{"formula": "single interstitial Re atom in a-Ru₄₆W₂₈N₂₆", "case": "optimized from starting points in the largest free-volume pockets, avg. over sites", "xc": "RPBE on r2SCAN geometries", "remark": "the same calculation in r2SCAN missed its lab check; a learned potential made the glass; an estimate, as the glass settled further at some sites; single hops understate the barrier to diffusion", "E_sol at the TS of the minimum-barrier hop (vs. bulk Re) [eV]": 2.50}
{"formula": "B diffusion along the Σ11 symmetric tilt grain boundary of fcc Ir with boundary plane (113) and tilt axis [11̄0]", "xc": "r²SCAN", "remark": "this method missed its lab check", "activation energy Q for diffusion parallel to [11̄0], incl. any defect formation [eV]": 2.16, "activation energy Q for diffusion parallel to [332̄], incl. any defect formation [eV]": 2.63, "minimum activation energy over directions, referenced to bulk diffusion [eV]": -0.24, "E_a,gb(min) − E_a,bulk + ΔE_seg [eV]": -1.36}
{"formula": "ScAl", "sg": "Pm3̄m, #221", "case": "freestanding 0.49-nm-thick (111)-oriented thin film, 5-atomic-layer slab, Al termination on both surfaces, 300 K, current ∥ [101̄]", "xc": "PBEsol on rescaled r2SCAN geometries", "remark": "not checked against measurements; partly reconstructed from the ideal cut; functionals differ widely on its moments", "ballistic-limit G/W [G₀/nm]": 3.46, "conductance per unit cross-section in the ballistic limit [×10¹⁵ S/m²]": 0.555, "(G_bal/A)/(G_bal/A)_bulk": 1.46, "conductivity relative to bulk at the same constant relaxation time": 0.982}
{"formula": "niobium disilicide", "sg": "P6₂22, #180", "case": "C40 phase, pure shear stress on the (0001) plane in the [1̄21̄0] direction", "xc": "r²SCAN", "length of the most stretched Si–Si bond at 17.5% shear strain [angstrom]": 2.761, "length of the most stretched Si–Si bond at 21% shear strain [angstrom]": 2.820, "length of the most stretched Si–Si bond at 21.4% shear strain [angstrom]": 2.825, "length of the most stretched Si–Si bond at 21.9% shear strain [angstrom]": 2.830, "length of the most stretched Si–Si bond at 22.3% shear strain [angstrom]": 2.833, "length of the most stretched Si–Si bond at 22.8% shear strain [angstrom]": 2.821}
{"formula": "supported Al_4 cluster on NH₂- and NH-covered β-Si₃N₄(101̄0) (4.5 and 4.5 per nm², respectively)", "case": "most stable cluster geometry obtained, surface reaction not included", "xc": "r2SCAN+rVV10", "remark": "this method missed its lab check; may include a change of the surface itself", "E_b = [n E_adatom/slab − E_cluster/slab − (n − 1) E_slab]/n [eV]": 1.14, "E/atom above the bulk metal [eV]": 1.31, "cohesive energy per atom of the adsorbed cluster, including its bonding to the surface, vs. free atoms (positive = bound) [eV]": 2.43, "fragmentation energy, N → 2 + 2 atoms, both fragments adsorbed [eV]": 2.40}
{"formula": "amorphous In-Ga-Zn-O (In:Ga:Zn = 1:4:1)", "case": "Ga atom (bonded to 4 O at 1.83 to 1.89 Å), pristine, quenched model 7", "xc": "HSE06 on r2SCAN geometries", "remark": "such values missed their lab check; a learned potential made the glass", "nuclear quadrupole coupling constant C_Q of ⁷¹Ga [MHz]": 7.7}
{"formula": "Ga_Hf near the a-HfO₂/a-In₃GaZn₂O₈ interface", "case": "2.0 Å from interface 2 in a-HfO₂, coordinated by 7 O", "xc": "r²SCAN", "remark": "one site in one model; shallow levels aren't counted", "energetically favored charge state with the Fermi level at the top of the valence band of amorphous In₃GaZn₂O₈ [e]": 1, "equilibrium charge state at E_F = E_C in a-In₃GaZn₂O₈ [e]": -1}
{"formula": "α-Al₂O₃ (11̄02) surface without adsorbates", "case": "etch step *OH + *OH → *O + H2O(g) (H2O forming from OH and a neighbouring OH; once the site has reacted with 2 HBr), lateral cell size: 1.22 nm²", "xc": "r2SCAN+rVV10", "remark": "charges from the smooth valence density", "net Bader charge on the H atom involved in the reaction at the transition state [e]": 0.67}
{"formula": "polar orthorhombic (Pca21) ZrO₂ with V on 3.12% of the cation sites and N on 1.56% of the anion sites", "case": "fully relaxed, single Zr₃₁VO₆₃N SQS", "xc": "r2SCAN+rVV10", "average volume per cation [Å3]": 33.86, "average polar anion displacement relative to the fluorite structure [angstrom]": 0.275}
{"formula": "a single Co adatom on Al(111) with Ru in a quarter of its top layer", "xc": "GGA-PBEsol", "remark": "the same calculation in r2SCAN+rVV10 missed its lab check on metal adatoms; a lower site may have been missed; the adatom is metastable, as it's lower once it enters or rearranges the surface; functionals disagree on its spin; the added element's arrangement is assumed", "ΔE_ads from the free atom (negative = exothermic) [eV]": -3.909}
{"formula": "O on C's site with added H near the interface of nitrided SiO2 on the polar faces of 4H-SiC", "case": "0.9 Å from interface 1 into the 4H-SiC, Si-face (0001) 4H-SiC in contact with nitrided SiO₂", "xc": "HSE", "remark": "one site in one model; not checked against measurements", "passivation energy E_pass vs. H₂ molecules at E_F = E_v + E_g/2 of 4H-SiC (exothermic if negative) [eV]": -0.24}
{"formula": "monoclinic zirconium dioxide", "sg": "P2₁/c, #14", "case": "O-site N, 4-fold Zr-coordinated O site, mean distance 2.21 Å, total magnetic moment 1 μB for q = 0 and 0 μB for q = -1, metastable configuration for q = 0", "xc": "HSE", "remark": "one charge is never the lowest (negative U); the host also self-traps holes; such barriers missed their lab check, and real ones can be far lower", "Marcus hole-capture barrier, q = -1 [eV]": 0.02}
{"formula": "amorphous In-Ga-Zn-O (In:Ga:Zn = 5:1:3)", "case": "O atom (bonded to 3 In; 3.56 Å from the defect) at an O vacancy holding one H (charge -1; as H on metal; the missing O was bonded to 2 In and 2 Zn; nearest metals In at 1.7 Å, In at 2.0 Å, Zn at 2.3 Å, Zn at 2.9 Å and Ga at 3.6 Å)", "xc": "r²SCAN", "remark": "such values missed their lab check; a learned potential made the glass; it may ionize in a larger cell; metals trap two of the electrons, and in HSE06 such forms are almost never as stable as charge +1", "¹⁷O quadrupolar coupling constant C_Q [MHz]": 4.43, "η_Q": 0.20}
{"formula": "antiferrodistortive STO", "case": "defect pair of Ti-site Al and an O-site vacancy, charge +2, spin 1/2, on the O site with 4 Sr and 2 Ti at a mean 2.49 Å, about C1 symmetry, nucleus: O with 2 Ti at 1.93 to 2.00 Å and 3 Sr at 2.60 to 2.81 Å, 2.89 Å from the atom with the most spin, mean of 2 alike", "xc": "PBEsol on HSE06 geometries", "remark": "some of the distortion may be the host's own", "isotropic ¹⁷O HFCC [MHz]": -3.84, "A_dip(¹⁷O) (A∥ = A_iso + 2A_dip) [MHz]": -5.86, "oxygen-17 quadrupole coupling constant (QCC) [MHz]": -0.90, "net spin within the atom's Voronoi cell [electrons]": 0.037}
{"formula": "hydroxylated (0001) surface of wurtzite ZnO with 5.6 bridging OH groups per nm²", "case": "surface O atom (bonded to H and Zn, and to In of the adsorbate; donating an H bond to O; 0.6 Å above the adsorbate-free surface's top heavy atom) beside the adsorbed product of the step O-InEt2* + H2O → O-InEt(OH)* + C2H6 (earlier: InEt3 binds at O-H and loses Et as C2H6), surface coverage 0.92 nm⁻²", "xc": "r2SCAN+rVV10", "remark": "the slab has an unscreened polarization field; the product may have lower forms", "O-H bond distance [angstrom]": 0.97, "O-Zn bond distance [angstrom]": 1.99, "oxygen–indium bond distance to the adsorbate [angstrom]": 2.16, "r(H···O) as hydrogen-bond donor [angstrom]": 2.23}
{"formula": "a-In-Ga-O (cation ratio In:Ga = 3:1)", "case": "O atom (bonded to 4 In at 2.09 to 2.41 Å), pristine, quenched model 8", "xc": "r²SCAN", "remark": "such values missed their lab check; a learned potential made the glass; the sign means little, as η is near 1", "¹⁷O quadrupolar coupling constant C_Q [MHz]": 3.03, "η_Q": 0.93}
{"formula": "cation-deficient wurtzite ZnO with 2.08% of cation sites vacant to compensate Al on 4.17% of cation sites", "case": "single-domain, fully relaxed Zn₄₅Al₂O₄₈ supercell, one special quasi-random structure", "xc": "r²SCAN", "remark": "not checked against measurements", "piezoelectric tensor component e33 [C/m2]": 1.29, "piezoelectric tensor component e31 [C/m2]": -0.59, "piezoelectric tensor component e15 [C/m2]": -0.49, "e31,eff of a substrate-clamped thin film [C/m2]": -1.23}
{"formula": "GaAlAs2 (P-4m2) with C on 6.25% of the Ga sites (6.8×10²⁰ cm⁻³)", "case": "ordered alloy, periodic array of neutral dopants, at the undoped r2SCAN lattice, no spin-orbit coupling", "xc": "r²SCAN", "remark": "not checked against measurements", "computed E_g (undoped host) [eV]": 1.448}
{"formula": "N_O near the Al₂O₃/GaN(0001) interface", "case": "a-Al₂O₃ on Ga-face GaN(0001), interface 1, 1.1 Å into the a-Al₂O₃, 2 Al + 1 Ga neighbours", "xc": "HSE", "remark": "one site in one model; one charge is only metastable; the glass itself may hold the carrier; includes a wider rearrangement of the stack; not converged with the cell's size; its depth differs with its charge; this method missed its lab check; includes rebonding", "position of the vertical +3 → +2 level above the top of the valence band of GaN [eV]": 2.30, "energy gained by relaxing the defect in charge state +2 from the geometry of charge state +3 [eV]": 2.36, "1D configuration coordinate offset ΔQ, charge states +3/+2 [amu^½ Å]": 12.4}
{"formula": "reaction Hf(N(CH3)2)3(NH3)(Cp)* → Hf(N(CH3)2)3(NH2)(Cp)* + H* on Hf/N-terminated HfN(100)", "xc": "optB88-vdW//rev-vdW-DF2", "remark": "the same calculation in rev-vdW-DF2 missed its lab check; a much lower path may exist", "reaction barrier measured from the adsorbed reactant [eV]": 1.67}
{"formula": "β-Ga₂O₃(010), hydroxylated, terminal OH 5.8 nm⁻², bridging OH 5.8 nm⁻²", "case": "reaction O-SnMe3* + H2O → O-SnMe2(OH)* + CH4 (co-reactant's ligand exchange; following O-H* + SnMe4 → O-SnMe3* + CH4; the grafted Sn is bonded to one O of the surface), 1.37 nm² simulation cell", "xc": "transition-state theory on ωB97M-V//r2SCAN+rVV10", "remark": "r2SCAN+rVV10 missed its lab check on barriers", "base-10 logarithm of the per-site rate (s⁻¹, per free site) of barrier crossing from the gas at 1 Torr and 100 °C": -7.1, "base-10 logarithm of the per-site rate (s⁻¹, per free site) of barrier crossing from the gas at 1 Torr and 200 °C": -5.5, "base-10 logarithm of the per-site rate (s⁻¹, per free site) of barrier crossing from the gas at 1 Torr and 300 °C": -4.4, "base-10 logarithm of the per-site rate (s⁻¹, per free site) of barrier crossing from the gas at 1 Torr and 400 °C": -3.6, "log10 k (s⁻¹) for barrier crossing from the adsorbed state, 100 °C": -6.7, "log10 k (s⁻¹) for barrier crossing from the adsorbed state, 200 °C": -2.7}
{"formula": "hafnium silicate", "sg": "I4₁/amd, #141", "case": "interstitial Ag atom", "xc": "HSE", "remark": "this charge state isn't settled", "d_NN(Ag–O) at q = -3 [angstrom]": 2.13}
{"formula": "gas-phase dissociative electron attachment e⁻ + SnH(NMe2)2 → SnH(NMe2)⁻ + NMe2", "xc": "CCSD(T)//ωB97X-D3(BJ)", "remark": "not checked against measurements", "thermodynamic energy threshold E_thr at 0 K [eV]": 0.42}
{"formula": "Al(CH₃)₂_ads + CuI_ads → Al(CH₃)₂I_ads + Cu_ads on mixed Al/Cu-terminated θ-CuAl₂(101)", "xc": "r2SCAN+rVV10//rev-vdW-DF2", "remark": "the same calculation in rev-vdW-DF2 missed its lab check", "activation energy relative to the separately adsorbed reactants [eV]": 0.47}
{"formula": "rupture of the Si-N bond of Si(NHSiH₃)₂(NH₂)-NHSiH₃ (cluster model of silicon nitride) in aqueous solution by the anion HO₂⁻ with its O-O bond kept", "case": "1 M etchant, 3 more waters treated explicitly, associative channel", "xc": "ωB97M-V/SMD//B3LYP-D4", "remark": "this method missed its lab check", "relative electronic energy of the product complex (separated reactants set to zero) [kJ mol⁻¹]": -95.8}
{"formula": "prereaction complex for the ligand exchange RuF₅(g) + Al(CH₃)₂Cl(g) → RuClF₄(g) + Al(CH₃)₂F(g)", "case": "2S + 1 = 4", "xc": "ωB97X-D3(BJ)", "Ru–F distance (bond broken in the reaction) [angstrom]": 2.11, "Mayer bond order of the reaction's scissile Ru–F bond": 0.27, "Al–Cl distance (bond broken in the reaction) [angstrom]": 2.10, "Mayer bond order of the reaction's scissile Al–Cl bond": 1.20, "Ru–Cl distance (bond formed in the reaction) [angstrom]": 5.09, "Ru–Cl Mayer BO (bond made in the reaction)": 0.00}
{"formula": "Q³ α-cristobalite SiO₂(101) surface (4.9 SiOH nm⁻²)", "case": "band of the B-O stretch of O bonded to B and Si (mixed with the B-O stretch of O bonded to B and Hf; one mode per cell) at the reacting site after the step B-O-H* + HfCl4 → B-O-HfCl3* + HCl (earlier: BCl3 binds at O-H and loses Cl as HCl, then H2O replaces the grafted group's Cl with OH, releasing HCl (twice)), slab model with a cell area of 1.6 nm²", "xc": "GGA-PBEsol", "remark": "not checked against measurements; the product may have lower forms; rough, from few k-points", "infrared intensity per cell, sum of the two in-plane polarizations [km/mol]": 690}
{"formula": "amorphous In-Ga-Zn-O (In:Ga:Zn = 1:1:4)", "case": "O atom (bonded to 1 In and 2 Ga; to 1 In, 1 Ga and 1 Zn without the defect; 3.71 Å from the defect) at interstitial H (charge -1; as a hydroxyl; nearest metals Ga at 2.4 Å, Ga at 2.6 Å, Ga at 2.6 Å, Zn at 2.7 Å and Zn at 2.8 Å)", "xc": "r²SCAN", "remark": "not checked against measurements; a learned potential made the glass; it may ionize in a larger cell; metals trap two of the electrons, and in HSE06 such forms are almost never as stable as charge +1; includes a lasting rearrangement of the glass; without the cell's charged background, about 0.2 eV higher per unit of positive charge; with the core hole its sign may differ", "O 1s binding energy shift in the initial-state approximation, relative to the O mean in the pristine film [eV]": 0.40, "initial-state O 1s core-level binding energy shift relative to the same atom in the defect-free structure [eV]": 0.52}
{"formula": "abstraction reaction Ta(CH₃O)₅ + CH₃ → Ta(CH₃O)₄(HCHO) + CH₄ in the gas phase", "xc": "transition-state theory with Eckart tunneling on ωB97M-V//ωB97X-D3(BJ)", "remark": "not checked against measurements", "log₁₀ of the rate coefficient in cm³ molecule⁻¹ s⁻¹ at 100 °C in the high-pressure limit": -18.7, "log₁₀ of the rate coefficient in cm³ molecule⁻¹ s⁻¹ at 200 °C in the high-pressure limit": -17.8, "log₁₀ of the rate coefficient in cm³ molecule⁻¹ s⁻¹ at 300 °C in the high-pressure limit": -17.1, "log₁₀ of the rate coefficient in cm³ molecule⁻¹ s⁻¹ at 400 °C in the high-pressure limit": -16.5}
{"formula": "F-covered W(110) (14.2 F nm⁻², added to the bare surface)", "case": "one impact of a neutral 15 eV Ar atom, incident along the normal, aimed at a point 0.1 Å from the middle of the widest gap between the top atoms, on a line that passes 1.92 Å from F 1.6 Å above the top and 1.74 Å from F 1.2 Å above the top, slab at 0 K", "xc": "r²SCAN", "remark": "not checked against measurements; one trajectory, not a mean", "lasting change in total energy on going from the undisturbed target and free incident particle to the relaxed target plus any departed particles at rest [eV]": 0.64}
{"formula": "gas-phase dissociation AlF3(PMe3) → AlF3 + PMe3", "xc": "CCSD(T)//ωB97X-D3(BJ)", "remark": "not checked against measurements", "bond dissociation energy (BDE) at 0 K [eV]": 1.47}
{"formula": "a-In-Zn-O (cation ratio In:Zn = 2:1)", "case": "In atom (with a share of the trapped electrons; neighbours O at 2.18, 2.18 and 2.21 Å; nearest metal Zn at 2.76 Å; 2.22 Å from the defect) at an O vacancy (charge 0; the missing O was bonded to 1 In and 3 Zn; nearest metals Zn at 1.9 Å, In at 2.2 Å, Zn at 2.3 Å, Zn at 2.3 Å and In at 3.3 Å)", "xc": "HSE06 ΔSCF on r2SCAN geometries", "remark": "not checked against measurements; a learned potential made the glass; includes a lasting rearrangement of the glass", "indium 3d core-level binding energy minus its mean value in the film without defects [eV]": -0.07}